Calculated properties

| Formula | Space group | Functional | Result |
|---|---|---|---|
| Y$_{2}$Mn$_{3}$Ge | R$\bar{3}$m, no. 166 | DFT (r2SCAN) | total magnetic moment per atom 0.00 μB/atom |
| ScSn$_{2}$ | I4$_{1}$/amd, no. 141 | DFT (r2SCAN) | bulk modulus B 69 GPa |